First-principles data

alpha-quartz SiO2 in P3221, Bi substituting for Si, 1 in 9 by DFT-r2SCAN → c-axis lattice parameter 5.404 Å, mean distance between the dopant and its 4 nearest neighbours 2.090 Å, relative change in volume per atom 7.954 %
Sn6SiO8 in I-4m2, Ti substituting for Sn, 1 in 12 by DFT-r2SCAN → c-axis lattice parameter 10.64 Å, mean distance between the dopant and its 2 nearest neighbours 1.865 Å, relative change in volume per atom -1.995 %
CdI2-type palladium ditelluride, palladium-site zirconium (ZrPd), 1 in every 9 substituted by DFT-PBEsol → c-axis lattice parameter 5.176 Å, mean distance between the dopant and its 6 nearest neighbours 2.869 Å, relative change in volume per atom 1.581 %
Sn2PtSe6 in No. 148 by r2SCAN+rVV10 (remark: doubtful: two programs disagree under rev-vdW-DF2) → c-axis lattice parameter 18.08 Å, average interlayer spacing 6.025 Å